First-principles data

Ta₂Co₅NiAl₄ (I4/mmm) by DFT-PBEsol -> ΔH_f -0.5 eV atom⁻¹
C₁₃P₂ (R3̄m) by DFT-PBEsol -> ΔH_f 0.8 eV atom⁻¹
Cu₂HgSnS₂Te₂ (Fmm2) by MACE-MPA-0 (machine-learned potential) -> ΔH_f -0.2 eV atom⁻¹
CoSnAl₂ (Cmcm) by hybrid DFT (HSE06) -> ΔH_f -0.1 eV atom⁻¹
Ti₃RuPt₂Si₃ (P3m1) by rMS-RPBEl (remark: doubtful: it includes the strain energy of another functional's geometry) -> ΔH_f -0.5 eV atom⁻¹
SbAlO3 (R3m) by DFT-PBEsol -> ΔH_f -2.2 eV atom⁻¹
CoPdS3 (R3c) by DFT-PBEsol -> ΔH_f -0.4 eV atom⁻¹
WNb (R-3m) by SCAN (remark: doubtful: it includes the strain energy of another functional's geometry) -> ΔH_f 0.4 eV atom⁻¹
TeAsI (P21/m) by r2SCAN+D3(BJ) -> ΔH_f -0.2 eV atom⁻¹
ZrTaGaC (P6̄m2) by DFT-PBEsol -> ΔH_f -0.7 eV atom⁻¹
Mn2C (P63/mmc) by DFT-PBEsol -> ΔH_f -0.2 eV atom⁻¹
CuAgSe₃ (C2) by DFT-PBEsol -> ΔH_f 0.0 eV atom⁻¹
CsNa2CdF5 (Immm) by DFT-PBEsol -> ΔH_f -2.5 eV atom⁻¹
CBrN (I4mm) by r2SCAN+D4 (remark: doubtful: it includes the strain energy of another functional's geometry) -> ΔH_f 0.4 eV atom⁻¹ [experiment: CBrN (Pmmn): formation enthalpy 33.58 kcal/mol (298 K)]
TaCr2InB4 (Pmmm) by RPA@r2SCAN -> ΔH_f -0.4 eV atom⁻¹
Ag₇Si₂ (P3̄m1) by DFT-PBEsol -> ΔH_f 0.1 eV atom⁻¹
ScGaBr₆ (Fm3̄m) by DFT (r2SCAN) -> ΔH_f -1.3 eV atom⁻¹
InAlPAs (Pmn2₁) by SCAN -> ΔH_f -0.5 eV atom⁻¹
Hf₃FeCu (Fmmm) by PET-OMat-S (machine-learned potential) -> ΔH_f -0.1 eV atom⁻¹
Ag₄Ni₅ (I4/mmm) by MACE-MPA-0 (machine-learned potential) -> ΔH_f 0.1 eV atom⁻¹
ScAl₃BN₅ (Cm) by hybrid DFT (HSE06) -> ΔH_f -1.3 eV atom⁻¹
K₂GaH₅ (P4/mmm) by DFT (r2SCAN) -> ΔH_f -0.2 eV atom⁻¹
Ca₂MgCo₂ (Immm) by DFT (LDA) (remark: doubtful: it includes the strain energy of another functional's geometry) -> ΔH_f 0.1 eV atom⁻¹
C₇H₆As₂ (P2₁) by r2SCAN+rVV10 (remark: doubtful: it includes the strain energy of another functional's geometry) -> ΔH_f 0.1 eV atom⁻¹